Calculated properties

Pd_4 cluster on monolayer MoTe2 (most stable structure that is 3D or stands on the surface) was studied in r2SCAN+rVV10, where its d_min(Pd-Pd) in the cluster equals 2.62 Å, its minimum distance to surface Te atoms equals 2.50 Å, its sum of the Bader charges of the cluster atoms equals -0.66 e, its cluster net spin magnetic moment from Hirshfeld analysis equals 0.0 Bohr magnetons and its cluster/support interaction energy with the isolated cluster kept at its adsorbed geometry (positive for attraction) equals 6.06 eV.

Within r2SCAN+rVV10, a 6-atom Pd cluster on bare TaC(100) (lowest heaped or upright form) is found to have a d_min(Pd-Pd) in the cluster of 2.65 Å, a minimum distance to surface C atoms of 2.01 Å, a sum of the Bader charges of the cluster atoms of -1.35 e, a cluster net spin magnetic moment from Hirshfeld analysis of 0.0 Bohr magnetons and a cluster/support interaction energy with the isolated cluster kept at its adsorbed geometry (positive for attraction) of 14.37 eV.

Pd_6 cluster on monolayer MoSe2 (most stable of the structures adsorbed flat) was studied in r2SCAN+rVV10, where its d_min(Pd-Pd) in the cluster equals 2.75 Å, its minimum distance to surface Se atoms equals 2.38 Å, its sum of the Bader charges of the cluster atoms equals -0.01 e, its cluster net spin magnetic moment from Hirshfeld analysis equals 0.0 Bohr magnetons and its cluster/support interaction energy with the isolated cluster kept at its adsorbed geometry (positive for attraction) equals 7.34 eV.

cluster of 3 Pd atoms on Pt(111) (most stable of the structures adsorbed flat) was studied in r2SCAN+rVV10 (remark: the program warned about an electronic state), where its d_min(Pd-Pd) in the cluster equals 2.77 Å, its minimum distance to surface Pt atoms equals 2.61 Å, its sum of the Bader charges of the cluster atoms equals 0.25 e, its cluster net spin magnetic moment from Hirshfeld analysis equals 0.0 Bohr magnetons and its cluster/support interaction energy with the isolated cluster kept at its adsorbed geometry (positive for attraction) equals 8.20 eV.